First-principles data

At the r2SCAN level, Ba(PF6)Cl in R3m, no. 160 shows a mean Bader basin volume (Ba) of 25.5 Å³, a mean Bader basin volume (P) of 2.1 Å³, a mean Bader basin volume (Cl) of 35.8 Å³ and a mean Bader basin volume (F) of 14.8 Å³.

At the r2SCAN level, Bi4Ir6O19 in I23, no. 197 shows a mean Bader basin volume (Bi) of 18.1 Å³, a mean Bader basin volume (Ir) of 11.2 Å³ and a mean Bader basin volume (O) of 11.8 Å³.

At the r2SCAN level, YAm6O12 in R-3, no. 148 shows a mean Bader basin volume (Y) of 12.7 Å³, a mean Bader basin volume (Am) of 16.9 Å³ and a mean Bader basin volume (O) of 13.8 Å³.

At the r2SCAN level, La2IrZn7 in P-4m2, no. 115 shows a mean Bader basin volume (La) of 22.6 Å³, a mean Bader basin volume (Ir) of 24.3 Å³ and a mean Bader basin volume (Zn) of 17.3 Å³.

At the r2SCAN level, LiCaAs in Pnma, no. 62 shows a mean Bader basin volume (Li) of 3.7 Å³, a mean Bader basin volume (Ca) of 14.7 Å³ and a mean Bader basin volume (As) of 43.1 Å³.

According to r2SCAN, K2C3O3N3H in Cmcm has a mean Bader basin volume (K) of 19.4 Å³, a mean Bader basin volume (C) of 4.3 Å³, a mean Bader basin volume (O) of 16.4 Å³, a mean Bader basin volume (N) of 15.0 Å³ and a mean Bader basin volume (H) of 2.1 Å³.

At the r2SCAN level, CsKC2 in Pnma, no. 62 shows a mean Bader basin volume (Cs) of 39.7 Å³, a mean Bader basin volume (K) of 21.8 Å³ and a mean Bader basin volume (C) of 23.4 Å³.

According to r2SCAN+rVV10, C20H18N4NiO6 in P-1 has a mean Bader basin volume (N) of 11.8 Å³, a mean Bader basin volume (H) of 4.7 Å³, a mean Bader basin volume (Ni) of 8.9 Å³, a mean Bader basin volume (C) of 9.7 Å³ and a mean Bader basin volume (O) of 16.2 Å³.

According to r2SCAN, BaPt4Au8 in I4/mmm, no. 139 has a mean Bader basin volume (Ba) of 22.3 Å³, a mean Bader basin volume (Pt) of 17.7 Å³ and a mean Bader basin volume (Au) of 19.0 Å³.

According to r2SCAN+rVV10, PdZrSe2 in P2_1/c, no. 14 has a mean Bader basin volume (Pd) of 19.3 Å³, a mean Bader basin volume (Zr) of 13.6 Å³ and a mean Bader basin volume (Se) of 30.3 Å³.

At the r2SCAN+rVV10 level, RbHgTlTe in F-43m, no. 216 shows a mean Bader basin volume (Rb) of 25.6 Å³, a mean Bader basin volume (Hg) of 35.1 Å³, a mean Bader basin volume (Tl) of 32.0 Å³ and a mean Bader basin volume (Te) of 45.6 Å³.

At the r2SCAN level, Ca2BiO2(AsO4) in Cmc2_1, no. 36 shows a mean Bader basin volume (Ca) of 12.1 Å³, a mean Bader basin volume (Bi) of 20.4 Å³, a mean Bader basin volume (As) of 8.1 Å³ and a mean Bader basin volume (O) of 15.7 Å³.